PET-OMat-S (machine-learned potential) gives BAl3N2P2 (Pm) a V/N of 13.3 Å³/atom.
DFT-PBEsol predicts that L11 NiCu (R-3m) has a V/N of 10.8 Å³/atom.
DFT-PBE gives ordered Sc0.75In0.25N (R-3m) a V/N of 11.9 Å³/atom.
SevenNet-l3i5 (machine-learned potential) gives Fe3NiB4 (Imm2) (ε_biax = +2.4% in the (010) plane) a V/N of 8.2 Å³/atom.